{"formula": "trigonal K3Ta2BiO9", "sg": "P-3m1", "case": "Hf replacing Ta, 1/4 substitution", "xc": "LAK", "remark": "doubtful: the moment doesn't fit the electron count, so bands are partly filled on this k-mesh", "net spin moment of the cell [μB]": 0.507, "largest spin moment on one atom [μB]": 0.069}